Computed values

m-ZrO₂, Ta_Zr-Al_Zr, charge -1, spin 1/2, about C1 symmetry, nucleus: Al with 6 O at 1.86 to 2.12 Å, part of the defect, 3.77 Å from the atom with the most spin
functional: DD-PBE0 on HSE06 geometries
remark: the isotropic part lacks core polarization
²⁷Al isotropic hyperfine coupling constant: 2.90 MHz
b(²⁷Al) = (A_∥ − A_iso)/2: 0.41 MHz

indium zinc oxide (amorphous, 1 In per 1 Zn), hydroxyl's O at interstitial H (charge +1)
functional: LAK with a full core hole on r2SCAN geometries
remark: such values missed their lab check; a learned potential made the glass; some sites aren't minima in HSE06; some sites include a lasting rearrangement of the glass
change in onset energy of an atom's O K-edge absorption on introducing the defect, highest of 28 sites: 2.38 eV
1σ(ΔE_onset) for O K-edge absorption over 28 sites: 0.31 eV
average defect-induced shift in the oxygen K-edge absorption onset over the 9 sites with 2 In and 1 Zn bonded neighbours, each referenced to the same atom without the defect: 1.87 eV
O K-edge NEXAFS onset shift from the defect-free reference at the same atom, averaged over 8 sites with 3 In nearest neighbors: 2.02 eV
average defect-induced shift in the oxygen K-edge absorption onset over the 6 sites with 1 In and 2 Zn bonded neighbours, each referenced to the same atom without the defect: 2.02 eV
O K-edge NEXAFS onset shift from the defect-free reference at the same atom, averaged over 4 sites with 3 Zn nearest neighbors: 1.80 eV

amorphous InGaZnO4 of low density (5.53 g/cm³), O atom (bonded to 1 In, 1 Ga and 1 Zn; 3.42 Å from the defect) at interstitial H (charge +1; as a hydroxyl; nearest metals Zn at 2.4 Å, Ga at 2.7 Å, Zn at 2.8 Å, Ga at 2.8 Å and Zn at 2.9 Å)
functional: r2SCAN
remark: such values missed their lab check; a learned potential made the glass; the sign means little, as η is near 1
NQCC C_Q for ¹⁷O: 4.76 MHz
asymmetry parameter of the nuclear quadrupole interaction: 0.92

wurtzite GaN alloyed with Li and Zr at 8.33% and 16.7% of the cation sites, respectively, stress-free, one quasi-random Ga36Zr8Li4N48 cell
functional: r2SCAN
remark: not checked against measurements
ε_⊥^S (static, E ⊥ c): 11.06
static k value along c at fixed strain: 13.42

hydrogen atom adsorbed on the (111) surface of molybdenum, 1.9 H atoms/nm², most stable site
functional: rev-vdW-DF2
frozen-host frequency of the lowest-lying of the three vibrational modes of the hydrogen atom: 281 cm⁻¹
middle of three vibrational eigenfrequencies with only the H atom free to move: 966 cm⁻¹
highest of the three H normal-mode frequencies in a rigid host: 1314 cm⁻¹

clean GaAs(001)-(2×4)β2, reaction Si2H6(g) → SiH3* + SiH3* (dissociative adsorption; SiH3 goes to the Ga atom and SiH3 to the As atom) at a threefold atom at the trench's edge and the dimer atom that it bears (bare Ga and bare As), 2.55 nm² cell
functional: ωB97M-V//r2SCAN+rVV10
remark: r2SCAN+rVV10 missed its lab check on barriers
barrier height referenced to the adsorbed state: 1.69 eV
E_TS − E(separated reactants): 1.02 eV
activation energy of the reverse reaction: 2.27 eV
overall energy barrier (largest rise from any state to a later one): 1.69 eV

reaction Ti(CH3)2Cp2* → Ti(CH3)Cp2* + CH3* on Si/Ti-terminated C54-TiSi2(131) (axes a < b < c)
functional: harmonic transition-state theory on r2SCAN+rVV10//rev-vdW-DF2
remark: the same calculation in rev-vdW-DF2 missed its lab check on barriers; an adsorbate's ring lies on the surface, and has nearly left its metal; the barrier may be too low, as DFT didn't follow the whole path
base-10 logarithm of the per-site reverse rate constant in s⁻¹ at 300 °C and unit coverages: 1.7

Ga(NH₂)₂(NH₃)-NHGa(NH₂)₂(NH₃) + H₂O₂(aq) Ga-N bond-cleavage step without O-O scission, on a cluster model of GaN, 3 further explicit waters, etchant at 1 mol/L, a path on which the metal first binds the new group
functional: r2SCAN-D4/SMD//B3LYP-D4
remark: this method missed its lab check; includes the metal's uptake of water; the metal may hold too few waters; forms with a further bridge, which can be much lower, were left out
Gibbs free energy of association of the separated reactants into the reactant complex at 25 °C: -147.7 kJ mol⁻¹
Gibbs free energy change at 25 °C from the separated reactants to transition state 1 (Ga-O bond-forming step): -117.9 kJ mol⁻¹
ΔG(INT) relative to isolated reactants (bond unbroken, new metal-bound group other than H₂O, T = 25 °C): -152.8 kJ mol⁻¹
Gibbs energy at 25 °C of the second transition state, where the gallium–nitrogen bond breaks, referenced to infinitely separated reactants: -107.9 kJ mol⁻¹
ΔG(separated reactants → product complex) at 25 °C: -156.4 kJ mol⁻¹

HfZrO₄ [No. 7], Ta_Hf-N_O, an ordered alloy, in its lowest form at each charge
functional: HSE06
remark: not checked against measurements
lowest principal value of the force dipole tensor at defect charge q = 0 (positive when it dilates the crystal): -3.9 eV
middle principal value of the elastic dipole tensor P_ij at q = 0 (positive = expands the crystal): -2.0 eV
largest principal value of the elastic dipole tensor in charge state 0 (positive for lattice expansion): -1.5 eV

reaction Ru(CH2CHCHCH2)(PhEt)* → Ru(CH2CHCHCH2)* + PhEt* on Ru(0001) precovered with 7.5 CO per nm², 1.59 nm² cell, PhEt: ethylbenzene
functional: optB88-vdW//rev-vdW-DF2
remark: the same calculation in rev-vdW-DF2 missed its lab check on clean surfaces' barriers
transition-state energy relative to the gas-phase reactant: -1.39 eV
difference in gas-referenced transition-state energy between the covered and clean surfaces (covered − clean): 1.76 eV

SiHCl3 adsorbed on Si-terminated TaSi2(10-12) precovered with 7.9 Cl per nm², 1.53 nm² cell
functional: RPBE//rev-vdW-DF2
remark: the same calculation in rev-vdW-DF2 missed its lab check on clean surfaces; the surface itself rearranges; the layer rearranges into a lower form than its reference; an adsorbed state may be short-lived; may include a further rebuilding of the surface; the clean surface was searched harder than the layer
adsorption energy difference from the bare surface (positive if weaker): -0.02 eV

Zr diffusion along the Rh(111)/Ti-terminated TiN(111) coincidence interface, matched at 16:13 surface cells, rotated by 13.9°, TiN strained by -0.4% and -0.4%
functional: RPBE
remark: the same calculation in r2SCAN missed its lab check; an idealized interface
energy penalty for substitutional occupancy by Zr relative to its most stable state there: 0.00 eV

Cl_Se-substituted γ-InSe (R3m) at an Cl fraction of 2% on the Se site, 3.4×10²⁰ cm⁻³, bulk layered crystal, periodic array of neutral dopants, site beside 3 In (in its layer's upper half, along z), at the undoped r2SCAN+rVV10 lattice, no spin-orbit coupling
functional: LAK on r2SCAN+rVV10 geometries
remark: the same calculation in HSE06 missed its lab check
increase in the optical gap ΔE_g,opt (undoped host, rigid bands, equal electron density): 0.696 eV
m*_opt (undoped host, rigid bands, same electron concentration): 0.321 m_0
unscreened Drude plasma frequency of the pure host with equivalent rigid-band electron doping: 1.21 eV

hydroxylated tetragonal SrTiO₃(001) (SrO termination, reconstructed) with Sr-Sr bridging OH and lattice OH, after adsorbing 3.3 HCl per nm², 1.21 nm² cell
functional: rev-vdW-DF2//r2SCAN+rVV10
remark: a rebuilt layer, which a real surface needn't reach
ΔV_vac relative to the unmodified surface, referenced to the bulk-like potential in the slab interior: 1.39 eV

bare amorphous Al2O3, surface O atom (bonded to 2 Al, and to W of the adsorbate; 0.1 Å above the adsorbate-free surface's top heavy atom) beside intact adsorbed WF6, coverage 0.90 per nm²
functional: r2SCAN+rVV10
remark: one small patch, and a learned potential made the glass; partly dissociated, with a bond stretched by over 18%; at best metastable, as a reacted form is lower
shortest O–Al bond: 1.79 Å
maximum O–Al bond length: 1.96 Å
O–W bond length to the adsorbate: 1.92 Å

phosphorus diffusing along a symmetric Σ3 (111)[1-10] tilt boundary in FCC rhodium
functional: r2SCAN
remark: this method missed its lab check
P_Rh–V_Rh pair migration barrier along [1-10]: 0.67 eV
P_Rh–V_Rh pair migration barrier along [11-2]: 0.67 eV
barrier to phosphorus migration by an interstitial or interstitialcy mechanism along [1-10]: 1.46 eV
barrier to phosphorus migration by an interstitial or interstitialcy mechanism along [11-2]: 1.46 eV

aqueous [Mg(H₃SiO₄)(OH)(H₂O)₄] complex, octahedral, singlet, ligand bound by 1 O, protonated at O ×3; ligand, in any protonation state: silicate
functional: B3LYP-D4/C-PCM with no outer waters
r(O–H) for the most positive H: 0.970 Å
ZPVE: 413.3 kJ mol⁻¹
coordination number of Mg: 6

hydrolytic cleavage of the Ge–O bond in a Ge(OH)₃-OSiH₃ cluster representing the oxide of SiGe in water, 6 further explicit waters, in pure water, associative path
functional: ωB97M-V/C-PCM//B3LYP-D4
remark: this method missed its lab check
ΔG(separated reactants → product complex) at 25 °C: 24.3 kJ mol⁻¹

AlCl3 adsorbed on Al/Sc-terminated Al3Sc(111) precovered with 2.5 (MeCp) per nm², 2.03 nm² cell
functional: r2SCAN+rVV10//rev-vdW-DF2
remark: the same calculation in rev-vdW-DF2 missed its lab check on clean surfaces; the surface itself rearranges; the layer rearranges into a higher form than its reference, and a lower one may exist; an adsorbed state may be short-lived; it may split as it lands; may include a further rebuilding of the surface; the clean surface's cell may differ in width
adsorption energy difference from the bare surface (positive if weaker): 0.37 eV

the aqueous oxidation of the Cd-Se bond of Cd(OH)(H2O)2-SeH (a cluster model of CdSe) by Br2, 3 further explicit waters, etchant at 1 mol/L, multistep oxidation
functional: LC-ωPBE-D3(BJ)/SMD//B3LYP-D4
remark: this method missed its lab check; rough, as its top isn't a saddle; the metal has fewer neighbors than in many solids, so may react far more easily than its film; the metal may hold too few waters; ωB97M-V's barriers on metals are below measured ones
effective activation Gibbs energy at 25 °C (maximum rise above the lowest preceding minimum, reactants included): 8.2 kJ mol⁻¹
log10 of the pseudo-first-order Eyring rate constant per bond in s⁻¹ at 25 °C and 1 mol/L etchant: 11.4

N_O point defect close to the interface of amorphous HfO₂ on amorphous InGaZn₄O₇, 5.5 Å into the amorphous HfO2 from interface 2, at a site bonded to 4 Hf
functional: HSE06
remark: one site in one model; includes a wider rearrangement of the stack; not converged with the cell's size; this method missed its lab check; includes rebonding
energy of the vertical +4 → +5 charge transition level measured from the valence band edge of amorphous InGaZn₄O₇: 0.57 eV
reorganisation energy released in charge state +5 after vertical charge transition from +4: 1.76 eV
mass-weighted structural difference between the equilibrium geometries in charge states +5 and +4: 11.4 amu^½ Å

rutile-type SnO₂(110) with an adsorbed coverage of 1.6 H per nm² on the initially bare surface, 1.29 nm² cell
functional: r2SCAN+rVV10
remark: electrons probably enter the slab's conduction band, so it's sensitive to the cell and method; from a provisional projection; sensitive to the slab's thickness
⟨ICOHP⟩ of H–O bonds, added H bound to 1 O: -9.21 eV
average covalent bond order ICOBI between H and O for newly added H bonded to 1 O: 0.80

diffusion of Si along the Cu(111)–β-Si₃N₄(0001) coincidence boundary, matched at 9:1 surface cells, rotated by 0°, Si3N4 strained by -0.3% and -0.3%
functional: PBEsol
remark: the same calculation in r2SCAN missed its lab check; an idealized interface; may depend on the cell's width
activation energy in the easiest direction minus the bulk value: -0.03 eV
segregation-corrected activation energy difference, Q_gb + E_seg − Q_bulk (easiest direction): -0.29 eV

W [Pm-3n], Br trapped at a vacancy, the lowest of the inequivalent W sites, vacancies in equilibrium, under 1 bar of Br2, if no compound forms
functional: r2SCAN
remark: not checked against measurements
log10 of the bromine solubility (atoms per host atom) at 100 °C: -74.1
log10 of the bromine solubility (atoms per host atom) at 400 °C: -42.9
log10 of the bromine solubility (atoms per host atom) at 800 °C: -28.4